Calculated properties

When the F-Zn pair (F_O–Zn_In) in cubic indium oxide (charge +1, spin 1/2, on the In site with 6 O at a mean 2.19 Å, about C1 symmetry, nucleus: In with 6 O at 2.12 to 2.26 Å, 3.86 Å from the atom with the most spin) is calculated with r2SCAN on HSE06 geometries (remark: the isotropic part lacks core polarization), the isotropic ¹¹⁵In hyperfine coupling a is -64.5 MHz and the axial ¹¹⁵In hyperfine coupling b (A∥ = a + 2b) is -0.53 MHz.
When the N-vacancy pair (N_O–V_In) in IGZO [P2/m] (Ga and Zn ordered in rows, charge -1, spin 1/2, on the In site with 6 O at a mean 2.19 Å and the O site with 1 Ga and 3 In at a mean 2.15 Å, about C1 symmetry, nucleus: In with 5 O at 2.03 to 2.18 Å, 3.34 Å from the atom with the most spin) is calculated with r2SCAN on HSE06 geometries (remark: this charge is never the stable one; the isotropic part lacks core polarization), the isotropic ¹¹⁵In hyperfine coupling a is -2.45 MHz and the axial ¹¹⁵In hyperfine coupling b (A∥ = a + 2b) is 1.19 MHz.